| Crystal | Symmetry | Functional | Result |
|---|---|---|---|
| Hf₂N₂S | P3̄m1 | r²SCAN+rVV10 | lowest optical vibration at Γ 122 cm⁻¹; highest vibration at Γ, with the longitudinal shift 702 cm⁻¹; mean frequency of the polar vibrations 231 cm⁻¹ |
| KPd2Se3 | R-3m | r²SCAN+rVV10 | lowest optical vibration at Γ 54 cm⁻¹; highest vibration at Γ, with the longitudinal shift 250 cm⁻¹ |
| CdLi₂Br₄ | I4̄2m | r²SCAN+rVV10 | lowest optical vibration at Γ 54 cm⁻¹; highest vibration at Γ, with the longitudinal shift 382 cm⁻¹; mean frequency of the polar vibrations 110 cm⁻¹ |
| gamma-Na2BeF4 | Pnma | r²SCAN+rVV10 | lowest optical vibration at Γ 59 cm⁻¹; highest vibration at Γ, with the longitudinal shift 947 cm⁻¹ |